Computed values

* scandium silicide (Sc$_{5}$Si$_{3}$) (P6$_{3}$/mcm): r2SCAN meta-GGA (remark: another defect is cheaper) lowest energy change on exchanging the positions of two dissimilar atoms 4.72 eV
* Pr2PdBi4 (P-4m2): r²SCAN+rVV10 (remark: another defect is cheaper) lowest energy change on exchanging the positions of two dissimilar atoms 1.87 eV